rSCAN predicts that Ta4NbVC2N4 (No. 156) (remark: doubtful: it includes the strain energy of another functional's geometry) has an E_f of -1.0 eV per atom. PET-OMat-S (machine-learned potential) gives ordered W0.375Mo0.625N (No. 156) an E_f of -0.4 eV per atom. PW91 gives YAlPAs (No. 25) an E_f of -0.7 eV per atom. SevenNet-0 (machine-learned potential) predicts that Sr2PdMgO4 (P4/mmm) has an E_f of -1.7 eV per atom. PBE predicts that InLuO3 (No. 155) has an E_f of -2.5 eV per atom. PBE predicts that ordered InP0.4As0.4Sb0.2 (No. 160) has an E_f of -0.2 eV per atom. PBE gives LiMg14Sn (No. 38) (remark: doubtful: it includes the strain energy of another functional's geometry) an E_f of 0.0 eV per atom. LDA gives In2AlAs2Sb (No. 156) an E_f of -0.2 eV per atom. LDA gives ordered InSe0.5S0.5 (No. 187) (remark: doubtful: it includes the strain energy of another functional's geometry) an E_f of -0.5 eV per atom. r2SCAN gives AuNaTe4 (P2/c) an E_f of -0.3 eV per atom. optB88-vdW gives ordered Zr0.5Ti0.5Si2 (No. 22) (remark: doubtful: it includes the strain energy of another functional's geometry) an E_f of -0.4 eV per atom. PBE gives ordered Sc0.5Ga0.5N (No. 59) an E_f of -0.9 eV per atom. PBE predicts that ordered Ta0.5Nb0.5WSi4 (No. 35) (Cmm2 atomic arrangement with 25% mixed pairs) (remark: doubtful: it includes the strain energy of another functional's geometry) has an E_f of -0.4 eV per atom. PET-OMat-S (machine-learned potential) predicts that SnGe2Te3 (No. 1) (P1 atomic arrangement with 56% mixed pairs) has an E_f of -0.2 eV per atom. LDA predicts that rock-salt ZrN (Fm-3m) has an E_f of -2.2 eV per atom. Measurements on it find a formation enthalpy of -365.3 kJ/mol (298.15 K). revPBE predicts that WS3 (No. 191) (remark: doubtful: it includes the strain energy of another functional's geometry) has an E_f of 0.0 eV per atom.